hexagonal InPd₂Ce [P6₃/mmc, no. 194] was studied in DFT (r2SCAN), where its formation energy per atom equals -0.80 eV per atom.